First-principles data

monoclinic InGaZnO4 in P2/m, zinc divacancy (V_Zn–V_Zn), Ga and Zn ordered in rows, charge -1, spin 1/2, about C1 symmetry, nucleus: In with 5 O at 2.09 to 2.18 Å, 3.23 Å from the atom with the most spin by DD-PBE0 on HSE06 geometries (remark: the isotropic part lacks core polarization) → isotropic ¹¹⁵In hyperfine coupling a -6.05 MHz, axial ¹¹⁵In hyperfine coupling b (A∥ = a + 2b) 0.75 MHz
c-In2O3, sulfur-on-oxygen substitution (S_O), charge +1, spin 1/2, about C1 symmetry, nucleus: In with 5 O at 2.09 to 2.22 Å and 1 S at 2.81 Å, 2.81 Å from the atom with the most spin by hybrid DFT (HSE06) (remark: this charge is never the stable one; the isotropic part lacks core polarization) → isotropic ¹¹⁵In hyperfine coupling a -49.1 MHz, axial ¹¹⁵In hyperfine coupling b (A∥ = a + 2b) 8.66 MHz
cubic InP in F-43m, phosphorus–indium divacancy (V_P–V_In), charge -1, spin 1/2, about C3v symmetry, nucleus: In with 4 P at 2.56 to 2.58 Å, 4.01 Å from the atom with the most spin, mean of 6 alike by r2SCAN on HSE06 geometries (remark: this charge is never the stable one; the isotropic part lacks core polarization; in a test radical the isotropic part was over 25% off the all-electron value) → isotropic ¹¹⁵In hyperfine coupling a 35.8 MHz, axial ¹¹⁵In hyperfine coupling b (A∥ = a + 2b) 2.50 MHz